cubic hafnium dioxide (Fm-3m) | DFT-PBEsol | E − E(Pca21) 41.00 meV per atom